Simulation summary

- amorphous form of InGaZnO$_{4}$, Ga atom (bonded to 4 O; 3.20 Å from the defect) at an O vacancy holding one H (charge -1; as H on metal; the missing O was bonded to 2 In and 1 Ga; nearest metals In at 1.9 Å, In at 2.5 Å, Ga at 3.1 Å, Ga at 3.7 Å and Ga at 3.8 Å): HSE06 on r2SCAN geometries (remark: such values missed their lab check; a learned potential made the glass; it may ionize in a larger cell; metals trap two of the electrons, and in HSE06 such forms are almost never as stable as charge +1) ⁷¹Ga quadrupolar coupling constant C_Q -13.1 MHz
- amorphous form of Ga$_{2}$O$_{3}$, Ga atom (neighbours O at 1.76, 1.85 and 1.90 Å; H at 1.56 Å; nearest metal Ga at 3.09 Å; 1.56 Å from the defect) at an O vacancy holding one H (charge +1; as H on metal; the missing O was bonded to 4 Ga; nearest metals Ga at 1.8 Å, Ga at 2.1 Å, Ga at 2.2 Å, Ga at 2.3 Å and Ga at 3.4 Å): r2SCAN (remark: such values missed their lab check; a learned potential made the glass) ⁷¹Ga quadrupolar coupling constant C_Q -27.2 MHz, electric-field-gradient (EFG) asymmetry η 0.35